First-principles data

1. rhombohedral Ir3CaSi7 (R-3c, rhombohedral), (10-11) surface, terminated by Si over IrSi: DFT-r2SCAN average surface energy 1.68 J/m2, mean surface stress (fxx + fyy)/2 (tension positive) 0.6 N/m
2. hexagonal Mo3WSe8 (P-6m2, hexagonal), (0001) surface, terminated by Se over Mo, Se, Se, Mo, Se, Se and Mo and, on the other side, terminated by Se over W: r2SCAN+rVV10 average surface energy 0.20 J/m2, E_cleav 24.8 meV Å⁻², mean surface stress (fxx + fyy)/2 (tension positive) 0.0 N/m
3. monoclinic CuLa2SbS6 (P2_1/c, monoclinic), (0 0 1) surface, terminated by half a layer of S over CuSb and, on the other side, terminated by half a layer of S over La2S2: DFT-r2SCAN average surface energy 0.52 J/m2, mean surface stress (fxx + fyy)/2 (tension positive) 0.0 N/m
4. tetragonal SnGaCuS4 (I-4, tetragonal), (0 0 1) surface, terminated by half a layer of Ga over 2 S: DFT-r2SCAN average surface energy 0.81 J/m2, position of filled surface states above the valence band edge 0.52 eV, mean surface stress (fxx + fyy)/2 (tension positive) 0.3 N/m
5. Heusler SnPd2Dy, (1 0 0) surface, terminated by 2 Pd over DySn and, on the other side, terminated by DySn over 2 Pd: DFT-r2SCAN average surface energy 1.28 J/m2, mean surface stress (fxx + fyy)/2 (tension positive) 1.5 N/m
6. eta-Zn2Mg, (10-11) surface, terminated by 2 Zn over Zn and, on the other side, terminated by Mg over MgZn: DFT-r2SCAN average surface energy 1.04 J/m2, mean surface stress (fxx + fyy)/2 (tension positive) 1.5 N/m
7. cubic Al18W2Mg3 (Fd-3m, cubic), (1 1 0) surface, terminated by 3 Al over 2 Al and, on the other side, terminated by Mg2WAl4 over 3 Al: DFT-r2SCAN average surface energy 1.30 J/m2, mean surface stress (fxx + fyy)/2 (tension positive) 1.5 N/m
8. trigonal Ga3Ca3Ge3O14 (P321, trigonal), (10-11) surface, terminated by 2 O over Ga and, on the other side, terminated by Ca over O: DFT-r2SCAN average surface energy 0.90 J/m2, mean surface stress (fxx + fyy)/2 (tension positive) 0.8 N/m
9. tetragonal Ga3ZnLa4 (I4/mmm, tetragonal), (0 0 1) surface, terminated by ZnGa over 2 La and, on the other side, terminated by 2 La over 2 Ga: DFT-r2SCAN average surface energy 1.18 J/m2, mean surface stress (fxx + fyy)/2 (tension positive) 0.7 N/m
10. monoclinic SnAg3Se2S2 (C2, monoclinic), (2 0 -1) surface, terminated by Ag over S and, on the other side, terminated by S over Ag: r2SCAN+rVV10 average surface energy 0.47 J/m2, mean surface stress (fxx + fyy)/2 (tension positive) -0.1 N/m
11. tetragonal IrPrP (I4_1md, tetragonal), (0 0 1) surface, terminated by half a layer of Pr over P and, on the other side, terminated by half a layer of Pr over Ir: DFT-r2SCAN average surface energy 1.67 J/m2, mean surface stress (fxx + fyy)/2 (tension positive) -0.3 N/m
12. rhombohedral Sc8CO3N3 (R-3m, rhombohedral), (10-11) surface, terminated by O2N over 4 Sc and, on the other side, terminated by 4 Sc over CON2: DFT-r2SCAN average surface energy 2.40 J/m2, mean surface stress (fxx + fyy)/2 (tension positive) -1.4 N/m
13. monoclinic RuSrO3 (Cm, monoclinic), (1 1 0) surface, terminated by Sr over O and 2 O and, on the other side, terminated by Sr over O and Sr: DFT-r2SCAN average surface energy 0.84 J/m2, mean surface stress (fxx + fyy)/2 (tension positive) -0.2 N/m
14. orthorhombic MgLi2Br4 (Cmmm, orthorhombic), (0 1 0) surface, terminated by Br over 2 Li and, on the other side, terminated by MgBr2 over Br: DFT-r2SCAN average surface energy 0.18 J/m2, position of filled surface states above the valence band edge 0.18 eV, energy of the lowest unoccupied surface state below the CBM 0.12 eV, mean surface stress (fxx + fyy)/2 (tension positive) 0.4 N/m
15. tetragonal AlPrGe (I4_1md, tetragonal), (0 0 1) surface, terminated by half a layer of Pr over Ge and, on the other side, terminated by half a layer of Pr over Al: DFT-r2SCAN average surface energy 1.36 J/m2, mean surface stress (fxx + fyy)/2 (tension positive) 1.2 N/m
16. triclinic Bi2Ba4O9 (P-1, triclinic), (1 0 -2) surface, terminated by O over Ba2Bi4O8 and, on the other side, terminated by O over 2 O: DFT-r2SCAN average surface energy 0.69 J/m2, position of filled surface states above the valence band edge 0.89 eV, energy of the lowest unoccupied surface state below the CBM 0.28 eV, mean surface stress (fxx + fyy)/2 (tension positive) 0.7 N/m